DFT results

Compound & System & Method & Remark & Result \\
\hline
Y on the Hf sublattice paired with a missing O atom at the 180° ferroelectric domain wall on (110) in polar orthorhombic (Pca2₁) HfO2 & with the tetragonal pattern reversed and the polar layers in register, charge +1, defect at (0, 0, 0) and (0.25, -0.25, 0.25) of the non-polar parent's cell, 3-fold O site, one defect per 73 Å² of wall & r²SCAN+rVV10 & not checked against measurements; uncorrected for its images' field, which can attract the wall & binding energy to the wall (positive if they attract) 1.075 eV; size of its energy difference between the two domains 0.001 eV \\
180° domain wall on (100) in ferroelectric orthorhombic Pca2_1 ZrO2 with Hf substituted for Zr at the wall & no sign change of the tetragonal X2⁻ mode, polar layers in register, net charge 0, defect at fractional position (0, 0, 0) of the nonpolar parent, wall area 51 Å² per defect & PBEsol on r²SCAN+rVV10 geometries & not checked against measurements; the fixed cell favours places midway through a step & binding energy to the wall (positive if they attract) -0.001 eV \\
interstitial O at the 180° domain wall on (010) in polar orthorhombic (Pca21) Hf0.5Zr0.5O2 & tetragonal pattern continued through the wall, zero offset of the polar layers, cation order of alternating c planes, one defect (q = -2) per 53 Å² of wall, located at (0, 0, 0.5) in the cell of the nonpolar parent & LDA on r²SCAN+rVV10 geometries & not checked against measurements; the defect partly reverses its neighbours; the defect changes its form as the wall passes; a layer can be half reversed, so the wall's places are only nominal; the extra O can hold its layer partly reversed; the wall slides freely from some places; the wall is held partway through a step, so it depends on the defects' spacing; uncorrected for its images' field, which can attract the wall & binding energy to the wall (positive if they attract) 0.042 eV \\
180° domain wall on (010) in ferroelectric orthorhombic Pca2_1 Hf0.5Zr0.5O2 with N substituted for O at the wall & with the tetragonal pattern reversed and the polar layers in register, which is locally Pbca, cations ordered in planes that alternate along c, at +1% biaxial strain across the polar axis, charge -1, defect at (0.25, 0.75, 0.25) of the non-polar parent's cell, 3-fold O site, one defect per 53 Å² of wall & LDA on r²SCAN+rVV10 geometries & not checked against measurements; uncorrected for its images' field, which can attract the wall & binding energy to the wall (positive if they attract) 0.051 eV; size of its energy difference between the two domains 0.000 eV \\
a vacancy of O at the 180° domain wall on (100) in polar orthorhombic (Pca21) ZrO2 & with the tetragonal pattern kept and the polar layers in register, charge +2, defect at (0.25, 0.75, 0.25) of the non-polar parent's cell, 3-fold O site, one defect per 51 Å² of wall & PBEsol on r²SCAN+rVV10 geometries & not checked against measurements; the defect changes its form as the wall passes; a layer can be half reversed, so the wall's places are only nominal; the wall slides freely from some places; the fixed cell favours places midway through a step; uncorrected for its images' field, which can attract the wall & binding energy to the wall (positive if they attract) 0.494 eV \\
V_O point defect at the 180° DW on (100) in o-HfO2 (Pca2_1) & same tetragonal distortion in both domains, no polar-layer offset, q = 0, defect at nonpolar parent coordinates (0.25, 0.75, 0.25), 3-coordinate O site, 51 Å² of DW per defect & r²SCAN+rVV10 & not checked against measurements; the fixed cell favours places midway through a step & binding energy to the wall (positive if they attract) 0.116 eV \\
180° domain wall on (010) in ferroelectric orthorhombic Pca2_1 HfO2 with N substituted for O at the wall & with the tetragonal pattern reversed and the polar layers in register, which is locally Pbca, at +1% biaxial strain across the polar axis, charge -1, defect at (0.25, 0.25, 0.25) of the non-polar parent's cell, 4-fold O site, one defect per 53 Å² of wall & PBEsol on r²SCAN+rVV10 geometries & not checked against measurements; uncorrected for its images' field, which can attract the wall & binding energy to the wall (positive if they attract) 0.018 eV; size of its energy difference between the two domains 0.000 eV \\
Si on the Hf sublattice paired with a missing O atom at the 180° ferroelectric domain wall on (010) in polar orthorhombic (Pca2₁) HfO2 & for a complex in the 0 charge state at (0, 0, 0) and (0.25, -0.25, 0.25) of the nonpolar parent cell, 3-fold oxygen site, one complex per 53 Å² of Pbca-like wall, tetragonal distortion inverted, polar layers in registry & HSE06 on r²SCAN+rVV10 geometries & not checked against measurements & binding energy to the wall (positive if they attract) -0.021 eV; size of its energy difference between the two domains 0.000 eV \\